Simulation summary

formula; system; theory; remark; net molecular charge (Bader) [e]; guest molecule bond length [Å]; max. glass-atom displacement [Å]; E_strain (glass) [eV]
Si₂₂C₂₂O₃₃H₆₆ model of organosilicate glass (SiCOH) with a methyl-to-silicon ratio of 1; one HF molecule, bottleneck of one cell, centre to nearest atom in the undisturbed glass: 1.89 Å, closest contact: H–H 2.02 Å, transition state; r2SCAN+rVV10; "the glass is a bond-switching model; a lower path may be missing; the top is approximate, as no saddle converged"; -0.02; 0.935; 0.61; 0.09